PBE predicts that YAl₅N₆ in R32 (constrained to the ScAl₅N₆ lattice) has an ε(0) of 52.5.
SevenNet-l3i5 (machine-learned potential) predicts that SnGe₄ in I4̄m2 has an isotropic shear modulus μ (Hill approximation) of 20.04 GPa, a Hill-averaged Young's modulus of 53.69 GPa, an elastic constant C11 of 83.30 GPa, an elastic constant C12 of 40.26 GPa, an elastic constant C13 of 43.28 GPa and an elastic constant C33 of 81.72 GPa.
PBEsol predicts that CuAuO₂ in R3̄m has an average volume per atom of 14.0 Å3/atom.
PBE+D3(BJ) predicts that NbSeTe in R3m has a crystal density of 7.173 g cm⁻³, an average nearest-neighbor distance of 2.655 Å, a cell parameter a of 3.516 Å, a c-axis lattice parameter of 19.43 Å and a mean distance between the niobium site and the 6 closest atoms of 2.689 Å.
r2SCAN predicts that Ba2CaZr3O9 in P-3m1 has a crystal density of 5.572 g cm⁻³, an average nearest-neighbor distance of 2.254 Å, a cell parameter a of 5.908 Å, a c-axis lattice parameter of 7.221 Å and a mean distance between the zirconium site and the 6 closest atoms of 2.088 Å.
MACE-MPA-0 (machine-learned potential) gives SnGeSiO6 in P2 an average volume per atom of 17.6 Å3/atom.
PET-OMat-S (machine-learned potential) gives Sb2WO6 in Aea2 (-2% biaxial strain in the (010) plane) (remark: doubtful: it relaxed to a cell whose proportions differ from the given one's by over 8%) a strain energy per atom of 6.196 meV per atom and a mean biaxial stress (tension positive) of -3.570 GPa.
LDA predicts that CoV₂S₂Se₂ in Cm ((001) in-plane biaxial strain of +1%) has an average volume per atom of 14.7 Å3/atom.
LDA gives HgIn in R3̄m a D(E) averaged from about 0.2 eV below to about 0.2 eV above E_F of 0.400 states/eV per atom and a Fermi-surface average of v_F of 12.76 10⁵ m/s.
PBE gives SnSi₅C₆ in P3m1 a bulk elastic modulus of 192 GPa.
PBEsol gives TaVS₅ in Pm (under an applied pressure of 1 GPa) a D(E) averaged from about 0.2 eV below to about 0.2 eV above E_F of 0.577 states/eV per atom.
rSCAN predicts that Hf₃VO₈ in Pmmm has a total magnetic moment per atom of 0.08 μ_B/atom.
LDA predicts that K₄ZnP₂ in C222₁ ((001) in-plane biaxial strain of +3%) has a strain energy per atom of 7.232 meV per atom and a mean biaxial stress (tension positive) of 1.275 GPa.
PBE gives rhombohedral BaTiO₃ a total-energy difference E − E_P4mm of -2.83 meV per atom.
GFN1-xTB (tight binding) predicts that SnSi₃ in P4̄m2 has an average volume per atom of 24.1 Å3/atom.
r2SCAN gives Cu2InGaO4 in C2/m (at 5 GPa) an electron band mass of 0.48 m₀.